Q: What does PBEsol on HSE06 geometries give for an Al–O defect pair (Al_Si–O_i) in beta-Si3N4 (charge +1, spin 1, about C1 symmetry, nucleus: N with 2 Si at 1.73 to 1.75 Å and 1 Al at 1.83 Å, 3.0 Å from the atom with the most spin)?
A: The a_iso(¹⁴N) is 5.03 MHz, the ¹⁴N dipolar HFCC A_dip (A∥ = A_iso + 2A_dip) is 8.18 MHz and the net unpaired spin inside the atomic Voronoi polyhedron is 0.338 electrons.

Q: What does PBEsol on HSE06 geometries give for a Mn-for-Ga substitution in GaN (charge 0, spin 2, about C3v symmetry, nucleus: N with 4 Ga at 1.94 to 1.95 Å, 4.92 Å from the atom with the most spin, mean of 6 alike)?
A: The a_iso(¹⁴N) is 0.89 MHz, the ¹⁴N dipolar HFCC A_dip (A∥ = A_iso + 2A_dip) is 0.14 MHz, the ¹⁴N nuclear quadrupole coupling constant is -0.12 MHz and the net unpaired spin inside the atomic Voronoi polyhedron is 0.009 electrons.